First-principles data

When a parallel bilayer of WS2 in AbA BcB stacking (under a vertical pressure of 0.5 GPa, sites lettered from the bottom, anions in capitals) is calculated with r2SCAN+rVV10 (remark: not checked against measurements), the E_VBM(Γ) − E_vac (top side) is -5.518 eV, the VBM weight on layer 1 from the bottom is 46 %, the VBM weight on layer 2 from the bottom is 54 %, the E_CBM(K) − E_vac (top side) is -4.055 eV, the layer 1 contribution to the CBM (layers counted from the bottom) is 100 % and the layer 2 contribution to the CBM (layers counted from the bottom) is 0.00 %.
We ran LDA on parallel-stacked 6-layer WSe2 with an AbA BcB AbA BcB AbA BcB sequence (atomic planes listed from the bottom, A/B/C for anions and a/b/c for cations) (remark: not checked against measurements) and found that its VB edge position relative to E_vac on the upper side is -5.088 eV and its conduction band edge Ec relative to the vacuum level on the upper side is -4.130 eV.
We ran rev-vdW-DF2 with spin-orbit coupling on a 5-layer stack of MoS2 in AbA BcB CbC BaB AbA stacking (atomic planes listed from the bottom, A/B/C for anions and a/b/c for cations) (remark: not checked against measurements) and found that its E_VBM(Γ) − E_vac (top side) is -5.573 eV, its VBM weight on layer 1 from the bottom is 2 %, its VBM weight on layer 2 from the bottom is 14 %, its VBM weight on layer 3 from the bottom is 34 %, its VBM weight on layer 4 from the bottom is 40 % and its VBM weight on layer 5 from the bottom is 10 %.
We ran rev-vdW-DF2 with spin-orbit coupling on a 5-layer stack of BN in Ab Bc Ab Ba Ab stacking (sites lettered from the bottom, anions in capitals) (remark: not checked against measurements) and found that its VBM relative to the vacuum level above (at 0.93 of the way from Γ to K) is -6.036 eV, its VBM weight on layer 1 from the bottom is 0.00 %, its VBM weight on layer 2 from the bottom is 1 %, its VBM weight on layer 3 from the bottom is 20 %, its VBM weight on layer 4 from the bottom is 44 % and its VBM weight on layer 5 from the bottom is 35 %.